First-principles data

Calculations on CuZrSnS4 (Imma) with r²SCAN yield a Fermi-level DOS projected onto Cu 3d orbitals (per eV per Cu atom) of 0.081, a Fermi-level DOS projected onto Zr 4d orbitals (per eV per Zr atom) of 0.78, a Fermi-level DOS projected onto Sn 5s orbitals (per eV per Sn atom) of 0.49, a Fermi-level DOS projected onto Sn 5p orbitals (per eV per Sn atom) of 0.024 and a Fermi-level DOS projected onto S 3p orbitals (per eV per S atom) of 0.15.

With r²SCAN, we obtain for MnRh₆Sn (#123) a Fermi-level DOS projected onto Mn 3d orbitals (per eV per Mn atom) of 0.57, a Fermi-level DOS projected onto Rh 4d orbitals (per eV per Rh atom) of 0.91, a Fermi-level DOS projected onto Sn 5s orbitals (per eV per Sn atom) of 0.084 and a Fermi-level DOS projected onto Sn 5p orbitals (per eV per Sn atom) of 0.12.